compound  space group  case  functional  remark  result
Pd6Bi  R-3m  -  r2SCAN  -  bismuth electric field gradient (V<sub>zz</sub>) 4.31 ×10²¹ V/m²; (V<sub>xx</sub> − V<sub>yy</sub>)/V<sub>zz</sub> at the Bi site 0.00; Bi quadrupolar coupling constant C<sub>Q</sub> (absolute value) 44.0 MHz; highest NQR transition frequency for Bi 7.33 MHz
AuTiF6  C2/m  -  r2SCAN+U+rVV10  -  maximum spin moment within an atomic sphere 0.61 μB
Fe1 Nb2 Se6  C2/m  -  r2SCAN+rVV10  metallic, and in good metals electrons carry most of the heat  B/G 2.16; longitudinal wave speed c<sub>L</sub> 3.28 km/s; speed of sound (transverse waves) 1.75 km/s; mean sound velocity v<sub>m</sub> 1.96 km/s; characteristic Debye temperature Θ 208 K; minimum lattice contribution to the thermal conductivity 0.48 W/(m K)
As2 Ba1 Co1 Ir1  I-4m2  193Ir Mössbauer spectrum  r2SCAN  -  Ir Mössbauer shift δ (w.r.t. Ir metal) -0.35 mm/s
Bi1 Ti6 Zn1  Pm-3  -  r2SCAN  -  Zn quadrupolar coupling constant C<sub>Q</sub> (absolute value) 1.21 MHz; highest NQR transition frequency for Zn 0.363 MHz
Ag3 Cr2 Mn1 Se6  C2/m  -  r2SCAN  -  magnetic moment 0.8 μB per atom
Au5 Cs3 O2 Rb4  Immm  -  r2SCAN  -  O 2p orbital occupancy per atom 5.3; normalized first moment of the occupied O 2p projected density of states about the VBM -1.82 eV
Al1 Sn1 V6  Pm-3  -  r2SCAN  -  density of electronic states at ε<sub>F</sub> 0.81 per eV per atom
Ag1 Cs1 Te3 Zr1  P2<sub>1</sub>/m  -  r2SCAN+rVV10  -  average Bader volume per Cs atom 38.7 Å3; average Bader volume per Ag atom 21.5 Å3; average Bader volume per Zr atom 15.2 Å3; average Bader volume per Te atom 42.5 Å3
As1 Br2 N1 Zn4  I-4  -  r2SCAN  -  energy above the convex hull 29 meV atom⁻¹; cohesive energy (E<sub>coh</sub>) 2.52 eV/atom; theoretical density 4.99 g/cm3
pentavanadium octasulfide  P-1  -  r2SCAN  -  average Bader volume per V atom 9.3 Å3; average Bader volume per S atom 22.5 Å3
Sr2Pd3AgGe4  P-4m2  -  r2SCAN  -  resistivity × MFP, worst axis 32.3 ×10⁻¹⁶ Ω m²
Bi1 K2 La1 Te4  P2/m  -  r2SCAN+rVV10 shifted to the HSE06 gap  -  refractive index at 589 nm for light polarized nearly perpendicular to the ab plane 2.98; refractive index at 589 nm for light polarized at 5° to a 3.44; refractive index at 589 nm for light polarized along b 3.63
Al6 Ba1 Rh1  P4/mmm  -  r2SCAN  -  NN Rh–Al separation 2.57 Å; smallest aluminum–aluminum separation d<sub>min</sub> 2.67 Å; NN Ba–Al separation 3.36 Å
Fe1 In1 Ta6  Pm-3  -  r2SCAN  metallic, and in good metals electrons carry most of the heat  B/G 2.14; longitudinal wave speed c<sub>L</sub> 4.50 km/s; speed of sound (transverse waves) 2.42 km/s; mean sound velocity v<sub>m</sub> 2.70 km/s; characteristic Debye temperature Θ 309 K; minimum lattice contribution to the thermal conductivity 0.77 W/(m K)
Ca7 Mn5 O23 Sr1 Ti3  P1  -  r2SCAN+U  -  average volume per atom 11 Å³/atom